DFT results

[r2SCAN+rVV10] Be2RuPt [P4/mmm], at 2 GPa: cell volume per atom = 10.8 Å^3/atom
[GFN1-xTB (tight binding)] orthorhombic HfTi3O8 [C222, orthorhombic], pressure: 16 GPa (remark: doubtful): direction-averaged hole mass m_h (harmonic mean) = 1.803 m₀
[PBE+SOC] cubic magnesium selenide [F-43m, cubic], at the lattice parameters of MgS: calculated minimum direct energy gap = 3.097 eV; vs experimental value: unstrained MgSe (zinc blende, F-43m): band gap = 4.05 eV (300 K)
[PET-OMat-S (machine-learned potential)] monoclinic MnRhB2P2 [Pm, monoclinic]: G_VRH = 86.96 GPa, polycrystalline Young's modulus (Hill) = 226.3 GPa, Voigt-Reuss-Hill Poisson ratio ν_VRH = 0.301, polycrystalline longitudinal elastic wave velocity v_l = 7.140 km s⁻¹, transverse wave speed c_T in a polycrystalline solid = 3.809 km s⁻¹, Debye temperature (elastic) = 567.1 K
[MACE-MPA-0 (machine-learned potential)] Ba2GaTaO6 [P4/mmm]: cell volume per atom = 13.8 Å^3/atom
[PBE] Fe3CoB4 [C2221] (remark: doubtful: it includes the strain energy of another functional's geometry): enthalpy of formation = -0.34 eV atom⁻¹
[PBEsol] orthorhombic NbV [Cmmm, orthorhombic]: minimum optical phonon frequency ω_min at the Γ point (imaginary modes negative) = 152.2 cm-1
[r2SCAN+D3(BJ)] hexagonal InGaSe2 [P-6m2, hexagonal]: cell volume per atom = 26.8 Å^3/atom
[PBEsol] trigonal In2BAs3 [P3m1, trigonal], at the lattice parameters of Ga2BAs3: mean nearest-neighbour distance = 2.241 Å, average distance from the In site to its 4 nearest neighbors = 2.436 Å
[PBEsol] tetragonal Hg2STe [P-4m2, tetragonal], (001) plane strained biaxially by +1%, remaining dimensions unchanged: E_strain = 1.930 meV per atom, average in-plane normal stress (+ tensile, − compressive) = 1.008 GPa
[PBEsol] Tl3TaSe4 [I-43m]: minimum optical phonon frequency ω_min at the Γ point (imaginary modes negative) = 27.11 cm-1, mean high-frequency relative permittivity = 8.431, n_avg (long-wavelength limit, mean over directions) = 2.904, extraordinary minus ordinary refractive index = 0.000
[RPBE] rock-salt hafnium(IV) carbide [Fm-3m, cubic], (001) in-plane biaxial strain of -1%: DOS near E_F (about ±0.2 eV) = 0.139 states/eV per atom, E_strain = 4.191 meV per atom, average in-plane normal stress (+ tensile, − compressive) = -5.569 GPa
[LDA] stannic sulfide, isolated sheet, biaxial strain ε_∥ = +1.5%: conduction-band effective mass = 0.36 m₀
[LDA] trigonal GaAlN2 [P3m1, trigonal], uniaxially strained by -2.25% along [11-20]: cell volume per atom = 10.6 Å^3/atom
[PBE] tetragonal Co2ZnSn [P4/mmm, tetragonal], moments aligned ferromagnetically: cell volume per atom = 13.6 Å^3/atom
[PBE] Cu2H2OS [Pm], -2.4% uniaxial strain along [010]: lattice parameter a = 4.298 Å, unit-cell parameter b = 3.670 Å, mass density = 4.141 g/cm³, mean nearest-neighbour distance = 1.482 Å, shortest Cu–neighbor distance in the first coordination shell = 1.995 Å, first-shell Cu bond distance (max.) = 2.595 Å
[WC] orthorhombic W3Mo5 [Cmm2, orthorhombic], +3.6% [100] uniaxial strain, lateral dimensions fixed: DOS near E_F (about ±0.2 eV) = 0.634 states/eV per atom
[r2SCAN] monoclinic Nb4AsP3 [C2, monoclinic], (001) plane strained biaxially by +2.4%, remaining dimensions unchanged: DOS near E_F (about ±0.2 eV) = 0.133 states/eV per atom, E_strain = 24.71 meV per atom, average in-plane normal stress (+ tensile, − compressive) = 9.807 GPa
[r2SCAN] orthorhombic GaAl2N3 [C222, orthorhombic], pressure: 2.5 GPa (remark: doubtful): conduction-band effective mass = 0.38 m₀
[PBE] trigonal GaAlAs2 [P3m1, trigonal] (remark: doubtful): mean high-frequency relative permittivity = 11.94, n_avg (long-wavelength limit, mean over directions) = 3.456
[PBE] trigonal ScInN2 [P3m1, trigonal]: mass density = 5.150 g/cm³, mean nearest-neighbour distance = 2.128 Å, lattice parameter a = 3.576 Å, unit-cell edge length c = 10.93 Å, average distance from the In site to its 4 nearest neighbors = 2.180 Å
[PBE] hexagonal Ru2B3 [P6_3/mmc, hexagonal]: DOS near E_F (about ±0.2 eV) = 0.197 states/eV per atom
[r2SCAN] hexagonal W5Mo2N7 [P-6m2, hexagonal], uniaxially strained by -1% along [0001]: mean transverse normal strain = 0.312 %
[HSE06] In2PAs [P-4m2]: calculated minimum direct energy gap = 0.425 eV